DFT results

formula	symmetry	method	remark	elastic modulus C44 [GPa]	Poisson's ratio from the Hill-averaged bulk and shear moduli	polycrystalline P-wave velocity [km/s]	speed of sound (shear waves, polycrystal) [km/s]	Debye temperature from elastic wave velocities [K]
UAsS	P4/nmm, #129	r2SCAN	doubtful	55.29	0.234	4.286	2.527	300.5
Ba2SnGeO6	P4/mmm, #123	rigid-ion Morse (force field)	-	121.1	0.258	6.431	3.674	516.3